crystal	symmetry	theory	remark	magnetic moment [Bohr magnetons per atom]
tetragonal Na2Ti2As2O	No. 139	revPBE+D3	in its own antiferromagnetic order	0.00
BaMn2As2	I4/mmm	r2SCAN+D3	in its own antiferromagnetic order	0.00
blythite (Mn5Si3O12)	-	HSEsol	-	1.15
cubic USi3 (uranium trisilicide)	No. 221	vdW-DF3-opt2	-	0.00